First-principles data

orthorhombic platinum silicide (Pnma), site-exchange disorder, S_LRO = 0.90, versus 1 for the ordered crystal and 0 for random site occupancy by PBEsol (remark: the perfect host distorts too) -> shortest Pt–Pt distance 2.62 Å, minimum interatomic distance r_min for Pt-Si pairs 2.30 Å, shortest Si–Si distance 2.29 Å